Calculated properties

rev-vdW-DF2+SOC gives Ni$_{2}$PtRu$_{3}$ (Pmma) (at the lattice parameters of Fe$_{3}$PtNi$_{2}$) a DOS within ~0.4 eV of E$_{F}$ of 1.271 states/eV per atom.

r2SCAN gives AlPd$_{2}$Sn (P2$_{1}$/c) (-0.8% [001] uniaxial strain) a DOS within ~0.4 eV of E$_{F}$ of 0.263 states/eV per atom, a strain energy of 0.368 meV atom⁻¹ and a uniaxial stress (tension positive) of -0.895 GPa.

PBEsol gives Co$_{3}$Mn$_{2}$Pt$_{3}$ReV$_{3}$ (P$\bar{1}$) (remark: doubtful) a DOS within ~0.4 eV of E$_{F}$ of 0.831 states/eV per atom, a spin polarization around the Fermi energy of -2.02 % and a maximum atom-resolved spin moment of 2.174 Bohr magnetons.

r²SCAN-L gives RuScTa (Pmmm) a DOS within ~0.4 eV of E$_{F}$ of 0.756 states/eV per atom.

BEEF-vdW gives Al$_{4}$Co$_{5}$Ge (P4/mmm) (FM state) a DOS within ~0.4 eV of E$_{F}$ of 0.498 states/eV per atom, a spin polarization around the Fermi energy of 17.32 % and a maximum atom-resolved spin moment of 0.587 Bohr magnetons.

r²SCAN+SOC gives marcasite-type cobalt pernitride a DOS within ~0.4 eV of E$_{F}$ of 0.279 states/eV per atom, a maximum atom-resolved spin moment of 0.562 Bohr magnetons and a highest atom-resolved orbital moment m$_{L}$ in absolute value of 0.011 Bohr magnetons.

rev-vdW-DF2 predicts that In3B3N4P2 (Amm2) has a DOS within ~0.4 eV of E$_{F}$ of 0.196 states/eV per atom.

HSEsol gives As$_{4}$Ni$_{4}$Y$_{3}$ (Immm) a DOS within ~0.4 eV of E$_{F}$ of 0.328 states/eV per atom.

PBEsol gives Ge$_{3}$Hf$_{8}$Ni (P422) (shear strain of +3% between the [100] and [001] directions) a DOS within ~0.4 eV of E$_{F}$ of 0.799 states/eV per atom, a strain energy of 4.072 meV atom⁻¹ and a shear stress of 2.416 GPa.

r2SCAN predicts that Al$_{4}$FeIr$_{2}$ (P4/mmm) has a DOS within ~0.4 eV of E$_{F}$ of 0.292 states/eV per atom and a ΔE vs. I4/mmm order of -20.40 meV atom⁻¹.

r²SCAN+D3(BJ) gives NbO$_{12}$P$_{6}$ (R$\bar{3}$) a DOS within ~0.4 eV of E$_{F}$ of 0.275 states/eV per atom.

PBEsol gives Al$_{4}$CoNb$_{2}$ (Cm) (spin-unpolarized) a DOS within ~0.4 eV of E$_{F}$ of 0.611 states/eV per atom and an energy relative to the ferromagnetically initialized state of 5.68 meV per Co atom.

HSE12s gives MoTe$_{8}$W$_{3}$ (Pm) a DOS within ~0.4 eV of E$_{F}$ of 0.163 states/eV per atom.

PBEsol predicts that Ge$_{4}$HfTi$_{4}$Zr$_{3}$ (Amm2) has a DOS within ~0.4 eV of E$_{F}$ of 0.896 states/eV per atom.

r2SCAN predicts that Co$_{2}$GePtTi (Amm2) (under 6 GPa) has a DOS within ~0.4 eV of E$_{F}$ of 0.636 states/eV per atom and a maximum atom-resolved spin moment of 1.490 Bohr magnetons.

vdW-DF2 gives C$_{6}$Cu$_{3}$FeN$_{6}$ (P$\bar{3}$1m) a DOS within ~0.4 eV of E$_{F}$ of 0.486 states/eV per atom, a spin polarization around the Fermi energy of -34.63 % and a maximum atom-resolved spin moment of 0.542 Bohr magnetons.

r2SCAN gives PSi$_{2}$Te$_{3}$Y$_{6}$ (C2/m) (ε$_{biax}$ = +2% in the (001) plane) a DOS within ~0.4 eV of E$_{F}$ of 0.234 states/eV per atom, a strain energy of 8.422 meV atom⁻¹ and a mean in-plane stress (negative in compression) of 2.454 GPa.

GFN1-xTB (tight binding) gives CSi$_{5}$ (P2/m) (under biaxial strain of -2.25% in the (001) plane, other dimensions fixed) a DOS within ~0.4 eV of E$_{F}$ of 0.174 states/eV per atom, a strain energy of 14.95 meV atom⁻¹ and a mean in-plane stress (negative in compression) of -6.181 GPa.

PBEsol gives Ag$_{2}$AlZn$_{5}$ (Pbam) (ε$_{biax}$ = +2% in the (010) plane) a DOS within ~0.4 eV of E$_{F}$ of 0.294 states/eV per atom and a mean in-plane stress (negative in compression) of 2.297 GPa.

r2SCAN predicts that Cu$_{3}$W (Pmmn) (at the lattice parameters of TiCu$_{3}$) has a DOS within ~0.4 eV of E$_{F}$ of 0.714 states/eV per atom.

LDA gives C$_{6}$HfMo$_{2}$Si$_{3}$ (P3m1) a DOS within ~0.4 eV of E$_{F}$ of 0.314 states/eV per atom.

PBEsol predicts that Al$_{4}$CuO$_{8}$Zn (F$\bar{4}$3m) (under 8 GPa) has a DOS within ~0.4 eV of E$_{F}$ of 0.244 states/eV per atom, a spin polarization around the Fermi energy of -75.21 % and a maximum atom-resolved spin moment of 0.620 Bohr magnetons.

PBEsol gives O$_{8}$Sr$_{2}$W$_{3}$ (C2/m) (under biaxial strain of -3.6% in the (010) plane, other dimensions fixed) a DOS within ~0.4 eV of E$_{F}$ of 0.117 states/eV per atom, a strain energy of 43.87 meV atom⁻¹ and a mean in-plane stress (negative in compression) of -15.67 GPa.

WC gives Ag$_{2}$GeS$_{3}$ (P1) a DOS within ~0.4 eV of E$_{F}$ of 0.387 states/eV per atom.